Computed values

According to LDA (VWN), PtMn (P4/mmm) (-1.6% uniaxial strain along [001]) (remark: doubtful: the run may have ended in a false, metastable or unconverged electronic or spin state) has a density of states within about 0.4 eV of the Fermi level of 0.620 states/eV per atom and a largest spin moment on one atom of 3.573 μB. In the lab, unstrained PtMn (tetragonal, P4/mmm) shows an ordered moment of 4.3 μB (for Mn, 290 K).